1. YN (P63/mmc), +3% shear strain between [1-100] and [11-20]: DFT (LDA) energy relative to the unstrained cell 0.836 meV/atom, shear stress 0.542 GPa
2. tetragonal cesium silver chloride Cs$_2$AgCl$_7$ (I4/mmm, tetragonal): r2SCAN+D4 formation energy -1.22 eV per atom
3. tetragonal AgIn$_2$PS$_2$ (I$\bar{4}$m2, tetragonal), same cell size and shape as AgIn$_2$AsS$_2$: hybrid DFT (HSE06) computed band gap 1.12 eV
4. tetragonal barium cobalt carbide BaCo$_2$C$_2$ (I4/mmm, tetragonal): DFT (r2SCAN) volume 13.3 Å³ per atom